Simulation summary

When the H self-interstitial (H_i) in orthorhombic Rb4Mg3H10 in Cmce is calculated with r2SCAN with HSE06 band edges, the transition level ε(1+/1-) measured from the VBM is 2.66 eV and the transition level ε(1+/1-) measured down from the CBM is 1.80 eV.

When Sr on Hf's site next to Y on Hf's site in HfZrO4 in Pc (an ordered alloy) is calculated with r2SCAN meta-GGA (remark: the host may rearrange around Sr_Hf–Y_Hf(+1)), the transition level ε(1+/0) measured from the VBM is 0.06 eV.

We ran DD-RSH-CAM on a Hf-for-Zn substitution (Hf_Zn) in rhombohedral ZnInGaO4 in R3m (remark: further charges may be stable) and found that its transition level ε(2+/1+) measured from the VBM is 4.36 eV, its transition level ε(2+/1+) measured down from the CBM is 0.11 eV, its transition level ε(1+/0) measured from the VBM is 4.44 eV and its transition level ε(1+/0) measured down from the CBM is 0.03 eV.

We ran HSE06 hybrid DFT on an Al-for-Mg substitution (Al_Mg) in tetragonal MgGa2SnAs4 in I-42m and found that its transition level ε(1+/0) measured from the VBM is 1.17 eV and its transition level ε(1+/0) measured down from the CBM is 0.00 eV.

When an O-for-P substitution (O_P) in orthorhombic GeP2 in Pbam (Wyckoff site 4h, x = 0.05, y = 0.9, z = 0.5) is calculated with HSE06 hybrid DFT (remark: further charges may be stable), the transition level ε(1+/1-) measured from the VBM is 0.98 eV and the transition level ε(1+/1-) measured down from the CBM is 0.66 eV.

We ran r2SCAN with HSE06 band edges on an O monovacancy (V_O) in monoclinic BiBO3 in P21/c (on the 4e position, fractional coordinates 0.26, 0.02, 0.36) (remark: further charges may be stable) and found that its transition level ε(2+/0) measured from the VBM is 2.73 eV, its transition level ε(2+/0) measured down from the CBM is 1.70 eV, its transition level ε(0/2-) measured from the VBM is 3.24 eV and its transition level ε(0/2-) measured down from the CBM is 1.19 eV.

When a Mg-for-Zr substitution adjacent to an Al-for-Zr substitution (Mg_Zr–Al_Zr) in monoclinic ZrO2 in P21/c is calculated with HSE06 hybrid DFT (remark: the host may rearrange around Al_Zr–Mg_Zr(0); the host may rearrange around Al_Zr–Mg_Zr(-1)), the transition level ε(0/1-) measured from the VBM is 0.98 eV and the transition level ε(0/1-) measured down from the CBM is 4.23 eV.

We ran r2SCAN with HSE06 band edges on the In self-interstitial (In_i) in rhombohedral Y3InO6 in R-3 and found that its transition level ε(3+/1+) measured from the VBM is 3.31 eV, its transition level ε(3+/1+) measured down from the CBM is 1.89 eV, its transition level ε(1+/1-) measured from the VBM is 3.59 eV, its transition level ε(1+/1-) measured down from the CBM is 1.61 eV, its transition level ε(1-/2-) measured from the VBM is 4.19 eV and its transition level ε(1-/2-) measured down from the CBM is 1.01 eV.